Computed values

Q: What does BEEF-vdW give for Zn-site Ga (5-fold site) in Ca3Cu3Zn8 (C2/m, No. 12) (1 out of 16)?
A: The near-Fermi-level density of states (DOS, window half-width ≈ 0.4 eV) is 0.429 states/eV per atom.

Q: What does HSE03 give for a neutral S vacancy defect (next to 2 In and 2 Sc) in ScIn2S4 (Imma, No. 74) (28 atoms per supercell)?
A: The near-Fermi-level density of states (DOS, window half-width ≈ 0.4 eV) is 0.271 states/eV per atom.

Task: estimate the TM result for Nb-site Lu in A15 Nb3Ir (1 out of 24).
Answer: near-Fermi-level density of states (DOS, window half-width ≈ 0.4 eV) 0.717 states/eV per atom

Task: estimate the HSE06 result for Sn-site In in K2TiSnO6 (P4mm, No. 99) (1 out of 4).
Answer: near-Fermi-level density of states (DOS, window half-width ≈ 0.4 eV) 0.144 states/eV per atom, degree of spin polarisation around E_F -89.23 %, total spin magnetic moment of the cell 9 μ_B and largest on-site spin moment 0.680 μ_B

Q: What does r²SCAN give for Pd3B (Pnma, No. 62)?
A: The near-Fermi-level density of states (DOS, window half-width ≈ 0.4 eV) is 0.361 states/eV per atom.

Task: estimate the LDA result for Mo-site Sb (next to 3 S and 3 Se) in Mo2V2S5Se3 (P1, No. 1) (1 out of 4).
Answer: near-Fermi-level density of states (DOS, window half-width ≈ 0.4 eV) 0.562 states/eV per atom

Task: estimate the TM result for Hf-site Ta (site 2 of 3) in Hf3TiIn (Cmcm, No. 63) (with 8.33% tantalum).
Answer: near-Fermi-level density of states (DOS, window half-width ≈ 0.4 eV) 0.981 states/eV per atom

Q: What does PBEsol give for In2Ga2NSb3 (C2, No. 5)?
A: The near-Fermi-level density of states (DOS, window half-width ≈ 0.4 eV) is 0.173 states/eV per atom.

Q: What does r²SCAN give for a neutral Sn-on-Sb antisite (site 2 of 4) in Au4In3SnSb4 (Cm, No. 8) (36 atoms per supercell)?
A: The near-Fermi-level density of states (DOS, window half-width ≈ 0.4 eV) is 0.363 states/eV per atom.

Task: estimate the HSE06 result for a neutral Nb vacancy defect (4-fold site) in Nb5S2 (P-1, No. 2) (28 atoms per supercell).
Answer: near-Fermi-level density of states (DOS, window half-width ≈ 0.4 eV) 0.532 states/eV per atom

Task: estimate the r²SCAN result for a neutral Co vacancy defect in Zr2IrCo3 (R-3m, No. 166) (24 atoms per supercell).
Answer: near-Fermi-level density of states (DOS, window half-width ≈ 0.4 eV) 1.155 states/eV per atom

Task: estimate the r2SCAN+rVV10 result for NiAuSn4 (P21/c, No. 14).
Answer: near-Fermi-level density of states (DOS, window half-width ≈ 0.4 eV) 0.412 states/eV per atom

Q: What does LDA give for In-site Pb in Hf5In2 (P-1, No. 2) (1 out of 8)?
A: The near-Fermi-level density of states (DOS, window half-width ≈ 0.4 eV) is 0.907 states/eV per atom.

Task: estimate the OFR2 result for Fe4Co2SnSi (P-4m2).
Answer: near-Fermi-level density of states (DOS, window half-width ≈ 0.4 eV) 0.664 states/eV per atom, degree of spin polarisation around E_F -11.19 % and largest on-site spin moment 2.786 μ_B

Task: estimate the mBEEF result for Au-site Hf in TiAu4 (I4/m, No. 87) (with 25% hafnium).
Answer: near-Fermi-level density of states (DOS, window half-width ≈ 0.4 eV) 0.704 states/eV per atom

Q: What does optPBE-vdW give for a neutral Ta vacancy defect (8-fold site) in Ta8W (I4/mmm, No. 139) (27 atoms per supercell)?
A: The near-Fermi-level density of states (DOS, window half-width ≈ 0.4 eV) is 1.189 states/eV per atom.

Task: estimate the PBEsol result for LaNi2O4 (C2/c, No. 15) (remark: doubtful: it relaxed to a cell whose proportions differ from the given one's by over 8%).
Answer: near-Fermi-level density of states (DOS, window half-width ≈ 0.4 eV) 0.611 states/eV per atom, degree of spin polarisation around E_F -50.62 % and largest on-site spin moment 0.399 μ_B

Task: estimate the PBEsol result for Cl substituting for B in WB (C2/c) (1 in 14).
Answer: near-Fermi-level density of states (DOS, window half-width ≈ 0.4 eV) 0.380 states/eV per atom

Task: estimate the TM result for Ti2Rh2Ni2GaAl (P-4m2, No. 115).
Answer: near-Fermi-level density of states (DOS, window half-width ≈ 0.4 eV) 0.843 states/eV per atom

Q: What does r²SCAN give for Ag-site Pb (site 3 of 4) in Ag7Al (Pmmm, No. 47) (1 out of 28)?
A: The near-Fermi-level density of states (DOS, window half-width ≈ 0.4 eV) is 0.271 states/eV per atom.

Q: What does r²SCAN give for a neutral Ge vacancy defect (next to 2 Ge, 1 Ir and 5 Pt) in IrPt3Ge4 (Pm, No. 6) (32 atoms per supercell)?
A: The near-Fermi-level density of states (DOS, window half-width ≈ 0.4 eV) is 0.266 states/eV per atom.

Q: What does rev-vdW-DF2 give for a neutral Si-on-Ru antisite in Sc3Ru3Ge2Si (P-62m, No. 189) (27 atoms per supercell)?
A: The near-Fermi-level density of states (DOS, window half-width ≈ 0.4 eV) is 0.398 states/eV per atom.

Task: estimate the r2SCAN+D3(BJ)-ATM+SOC result for TaMoS4 (R3m, No. 160).
Answer: near-Fermi-level density of states (DOS, window half-width ≈ 0.4 eV) 0.321 states/eV per atom

Q: What does r²SCAN give for Mn3FeSi4 (R3, No. 146)?
A: The near-Fermi-level density of states (DOS, window half-width ≈ 0.4 eV) is 0.416 states/eV per atom, the degree of spin polarisation around E_F is -43.97 % and the largest on-site spin moment is 2.207 μ_B.